When a surface Zn atom (bonded to 3 O, and to N of the adsorbate; 1.7 Å below the adsorbate-free surface's top heavy atom) beside intact adsorbed N2O on bare non-crystalline InGaZnO4 (coverage 0.86 per nm²) is calculated with PBEsol ΔSCF on r2SCAN+rVV10 geometries (remark: its lab check passed, but had no case like this; one small patch, and a learned potential made the glass), the Zn 2p3/2 CLS relative to the substrate component is 0.69 eV.
We ran HSE06 ΔSCF on r2SCAN+rVV10 geometries on a surface Zn atom (bonded to 3 O, and to N of the adsorbate; 1.6 Å below the adsorbate-free surface's top heavy atom) beside intact adsorbed aniline on hydroxylated wurtzite ZnO(0001) with a bridging OH density of 5.6 × 10¹⁴ cm⁻² (coverage 0.92 per nm²) (remark: the slab has an unscreened polarization field; the slab's own field lowers the top's lines by roughly 0.2 eV against the substrate's; a bond of the surface opens) and found that its Zn 2p3/2 CLS relative to the substrate component is 0.22 eV.